La$_2$In$_5$Bi$_5$ (space group C2/m) by r2SCAN+rVV10 -> N(E$_F$) including spin-orbit coupling 0.33 per eV per atom
Y$_2$CoPt (space group Pmc2$_1$) by r2SCAN -> N(E$_F$) including spin-orbit coupling 0.56 per eV per atom, atomization energy per atom with SOC 5.14 eV per atom